Computed values

Task: estimate the PBEsol+SOC result for Y substituting for V in LuVO4 (C2/c) (1 in 4).
Answer: net spin moment of the cell 1.996 μB, largest spin moment on one atom 0.479 μB and largest orbital moment on one atom, in size 0.009 μB

Q: What does PBEsol+DMFT give for a fluorine-for-nitrogen substitution (FN) (site 3 of 8) in Cr2WMoN4 (#156) (dopant: F, 4.17%)?
A: The largest lasting moment of a d shell in the paramagnet is 1.066 μB and the largest instantaneous moment of a d shell is 2.137 μB.

Q: What does GGA-PBEsol give for the Cr3Pd2 (110) surface (#139) (5.9 Å thick) (remark: doubtful)?
A: The density of states within about 0.2 eV of the Fermi level is 1.024 states/eV per atom, the spin polarisation near the Fermi level is 15.88 % and the largest spin moment on one atom is 0.940 μB.

Q: What does PET-MAD-S 1.6 (machine-learned potential) give for Ag3Pd2Sn (#5)?
A: The bulk modulus is 108 GPa.

Task: estimate the HSE12s result for a lead-for-tin substitution (PbSn) (site 1 of 3) in Sn5HgSe6 (#12) (1 in every 15 substituted).
Answer: density of states within about 0.4 eV of the Fermi level 0.157 states/eV per atom

Task: estimate the GGA-PBEsol result for the TaAl (10-10) surface (#194) (12.6 Å thick).
Answer: surface energy 2.14 J/m²

Q: What does r2SCAN+D3(BJ)-ATM give for the (100) surface of Sc5SiTe4 (I4/m) (18.2 Å film)?
A: The work function is 3.21 eV.

Q: What does GGA-PBEsol give for InAl2P2Sb (#8)?
A: The bulk modulus is 68 GPa.

Q: What does GAM give for neutral interstitial copper (Cu_i) in NaSrCuF6 (#149) (27 atoms per supercell)?
A: The net spin moment of the cell is 5 μB and the largest spin moment on one atom is 0.867 μB.

Q: What does HSE06 give for the Ru2Pt3 (10-11) surface (#166) (9.4 Å thick)?
A: The work function is 5.09 eV.

Q: What does r2SCAN+rVV10 give for a neutral hydrogen vacancy (VH) in Rb2KCoH6 (#225) (40 atoms per supercell)?
A: The net spin moment of the cell is 1 μB and the largest spin moment on one atom is 0.630 μB.

Q: What does GGA-PBEsol give for FePt2Ni (#123)?
A: The density of states within about 0.4 eV of the Fermi level is 0.944 states/eV per atom, the spin polarisation near the Fermi level is -51.60 % and the largest spin moment on one atom is 3.179 μB.

Q: What does PBEsol+D3 give for the Sr3GeO (001) surface (#62) (10.6 Å thick)?
A: The electron affinity is 0.32 eV.

Task: estimate the GGA-PBEsol result for the V4GeSiN2 (11-20) surface (#187) (5.9 Å thick).
Answer: work function 4.04 eV

Q: What does LDA give for a neutral beryllium vacancy (VBe) in BeGaAlSe4 (#82) (56 atoms per supercell)?
A: The computed gap between filled and empty levels is 0.424 eV.

Q: What does SCAN+rVV10 give for CuGePS (#160)?
A: The density of states within about 0.4 eV of the Fermi level is 0.090 states/eV per atom.

Q: What does r²SCAN give for a neutral silver-on-platinum antisite (AgPt) in Sc3Pt2Ag3 (#157) (24 atoms per supercell)?
A: The mean outward shift of the defect site's first shell of neighbours is 0.027 Å and the largest shift of a host atom is 0.099 Å.

Task: estimate the r2SCAN+SOC result for the ZrGe (010) surface (#63) (20.1 Å thick).
Answer: density of states within about 0.2 eV of the Fermi level 0.498 states/eV per atom

Q: What does r²SCAN give for Sr5Nb2V2O15 (#156) (remark: doubtful)?
A: The hole mass (harmonic mean over directions) is 1.591 m_e.

Task: estimate the r²SCAN result for a neutral As vacancy (site 2 of 5) in In8P3As5 (P3m1) (48-atom cell) (remark: doubtful).
Answer: net spin moment of the cell 0.333 μB and largest spin moment on one atom 0.035 μB

Q: What does GGA-PBEsol give for LiCuIn4P2S4 (#31)?
A: The formation energy is -0.54 eV per atom.

Q: What does HSE06 give for the TiWCu (100) surface (#129) (6.3 Å thick) (remark: doubtful: it includes the strain energy of another functional's geometry)?
A: The surface energy is 2.98 J/m².

Task: estimate the GGA-PBEsol result for the ZrRuPdGa (100) surface (#119) (4.2 Å thick).
Answer: work function 3.97 eV

Q: What does r²SCAN give for TiNi2Pd (#123)?
A: The density is 8.954 g/cm³, the mean distance to the nearest neighbour is 2.605 Å, the mean distance from Pd to its 12 nearest neighbours is 2.612 Å and the mean distance from Ni to its 12 nearest neighbours is 2.612 Å.